DFT results

Q: What does HISS give for an N vacancy with added O near the interface of SiO2 on the polar faces of GaN (1.3 Å into the GaN from interface 1, the Ga face, (0001), of GaN against SiO2) (remark: one site in one model; the defect moves or rebonds away from this site; includes a wider rearrangement of the stack; not checked against measurements)?
A: The binding energy (positive if bound) relative to a free O atom (charge 0 before and after) is 7.14 eV, the binding energy (positive if bound) relative to a free O atom (charge -1 before and after) is 7.14 eV and the binding energy (positive if bound) relative to a free O atom (Fermi level at the CBM of GaN) is 7.14 eV.